| Formula | Space group | System | Theory | Result | experimental value |
|---|---|---|---|---|---|
| Pb3SnO8 | P3221 | - | DFT (r2SCAN) | crystal density 7.31 g/cm³; decomposition energy (negative if stable) 347 meV/atom; cohesive energy (E_coh) 3.71 eV/atom | - |
| MgZr2N3 | Pnma | - | DFT (r2SCAN) | K0 230 GPa | - |
| GaTi7F24 | P-1 | - | r²SCAN+U | shear elastic modulus 26 GPa; Young modulus 54 GPa | - |
| YPd₂Ge(211) | Pnma | - | DFT (r2SCAN) | surface energy 1.3 J/m2 | - |
| Sr₃CaHf₄O₁₂ | Pm | - | DFT (r2SCAN) | formation enthalpy -3.6 eV/atom | - |
| rock-salt ZrC | Fm-3m | - | DFT (r2SCAN) | crystal density 6.56 g/cm³; decomposition energy (negative if stable) -65 meV/atom; cohesive energy (E_coh) 7.65 eV/atom; N(EF) 0.13 per eV per atom | density = 6.59 g/cm³ (B1 (NaCl)), cohesive energy = 7.86 eV per atom (NaCl-type) |
| MnNiSi2 | P21 | - | r²SCAN+rVV10 | atomic volume 11 Å^3/atom | - |
| RuCd₈Sn₇Sb₈As₈ | P1 | - | hybrid DFT (HSE06) | computed VBM–CBM gap 0.5 eV | - |
| TiGeO₄ | I4₁md | - | r²SCAN+rVV10 | formation enthalpy -2.6 eV/atom | - |
| Zr₅CN₄ | R3̄m | O interstitial defect (Oᵢ) | DFT (r2SCAN) | binding energy of an extra oxygen atom to the host lattice 1.16 eV; lattice volume expansion due to a single oxygen interstitial 11.4 Å3; O-induced change in net cell magnetic moment (one atom added) 0.00 Bohr magnetons | - |
| FeCo₆Ga₃ | P2₁/m | - | DFT (r2SCAN) | atomic volume 12 Å^3/atom | - |
| Al₈Ge | I4/mmm | - | DFT (r2SCAN) | crystal density 3.30 g/cm³; decomposition energy (negative if stable) 68 meV/atom; cohesive energy (E_coh) 3.56 eV/atom; N(EF) 0.37 per eV per atom | - |